Computed values

Calculations on TiVMoSe₅ (#147) with r²SCAN+rVV10 yield an atomic volume of 20.9 A^3/atom.

With r²SCAN+rVV10, we obtain for Au₅SbS₄ (#146) a formation enthalpy of 0.02 eV per atom.

With r²SCAN, we obtain for Nb3C3Sb (P21/m) a net spin moment of 0.00 μB per atom.

With r²SCAN+rVV10, we obtain for CrHfTiO7 (R-3m) a net spin moment of 0.00 μB per atom.

With r²SCAN, we obtain for Ta₂Ir₅Si (#115) a crystallographic density Dx of 17.94 g/cm³, a ΔE vs. competing phases of 89 meV per atom, an energy of cohesion of 7.72 eV per atom and a total DOS at the Fermi energy of 0.31 per eV per atom.

With r²SCAN, we obtain for CaMgRh2O5 (P21/m) an atomic volume of 10.6 A^3/atom.

With r²SCAN+rVV10, we obtain for IrTa2O7 (C2/c) a crystallographic density Dx of 9.69 g/cm³, a ΔE vs. competing phases of 51 meV per atom, an energy of cohesion of 6.86 eV per atom and a total DOS at the Fermi energy of 0.07 per eV per atom.

Calculations on HoCCl₆ (#2) with r²SCAN+rVV10 yield a formation enthalpy of -1.48 eV per atom.

Calculations on Ba₄As₂Te (#122) with HSE06 yield a theoretical band gap of 1.76 eV.

With r²SCAN+rVV10, we obtain for the (130) face of AlO(NO₃) (#82) a surface energy γ of 0.15 J/m².

With r²SCAN, we obtain for Ta₂Fe₆C (#139) a maximum local magnetic moment of 2.82 Bohr magnetons, a saturation magnetic polarisation Js of 1.44 T, a magnitude of the spin polarization at the Fermi level of 35 % and an E(lowest non-FM order) − E(FM) of 76 meV per magnetic atom.

With PBEsol+Gutzwiller, we obtain for CrTiNb8O7 (P4/mmm) (bands: pbesol) a ratio of the Gutzwiller effective mass to the band mass of 1.10, an electronic specific heat coefficient per formula unit (Gutzwiller approximation) of 27.0 mJ/(mol K²) and a √⟨m_z²⟩ on the most magnetic site (DFT+Gutzwiller) of 1.96 Bohr magnetons.

Calculations on Cd5Mn2Fe8Ga6S28 (I-42m) with r²SCAN yield a G of 19 GPa and a Young's modulus of elasticity of 50 GPa.

Calculations on VPdCuP₂ (#11) with r²SCAN+rVV10 yield a crystallographic density Dx of 6.86 g/cm³, an energy of cohesion of 4.60 eV per atom and a total DOS at the Fermi energy of 0.50 per eV per atom.

With r²SCAN, we obtain for the (10-1) Ga₃VO₇ surface (#5) a surface energy γ of 0.85 J/m².

Calculations on In₂GeO₂ (#11) with r²SCAN yield an atomic volume of 22.0 A^3/atom.

Calculations on the (10-11) Ta₃B surface (#167) with r²SCAN yield a work function Φ of 3.65 eV.

With r²SCAN+rVV10, we obtain for W₂Te₃ (#2) an atomic volume of 35.3 A^3/atom.

Calculations on Ta₂Ga₄Ge (#63) (spin-unpolarized) with r²SCAN yield a crystallographic density Dx of 10.72 g/cm³, an energy of cohesion of 4.64 eV per atom and a total DOS at the Fermi energy of 0.163 per eV per atom.

Calculations on SrO₂ (#87) with a fit to the RPA's screening (on r²SCAN's bands) yield a range-separation parameter of 1.32 Å⁻¹.

Calculations on MoF₄ (#148) with r²SCAN+U+rVV10 yield a G of 19 GPa and a Young's modulus of elasticity of 46 GPa.

With r²SCAN+U, we obtain for CuHfO₃ (#185) a bulk modulus B0 of 194 GPa.

Calculations on InGeSi (I4/mmm) with r²SCAN yield an atomic volume of 22.0 A^3/atom.

With r²SCAN, we obtain for CoNi5Si3 (Amm2) an atomic volume of 10.7 A^3/atom.